At the transition-state theory on ωB97M-V//r2SCAN+rVV10 level, the reaction O-H* + AlCl3 → O-AlCl2* + HCl on methylated a-SiO₂ slab modeling SiOCH, bearing 2.8 Si-CH₃ groups and 1.4 OH groups per nm² (1.45 nm² cell, gas at 10 Pa) (remark: not checked against measurements; one patch of a glass that a learned potential made; the slab may have a lower form) shows a Arrhenius activation energy of desorption of the gaseous product (250 °C) of 0.37 eV and a log10 of the rate constant of desorption of the gaseous product in s⁻¹ (250 °C) of 12.0.